Formula	System	Theory	Remark	Peak energy of the O K-edge absorption (5th of 5 peaks) [eV]
amorphous InGaZnO4 of low density (4.75 g/cm³)	O atom (neighbours Ga at 1.88 Å (which has 4 O), In at 2.14 Å (5 O), In at 2.19 Å (5 O)), defect-free, quenched sample 4, 1 eV broadening, energy scale calibrated to ZnO's measured peak	LAK with a full core hole on r²SCAN geometries	such values missed their lab check; a learned potential made the glass	545.2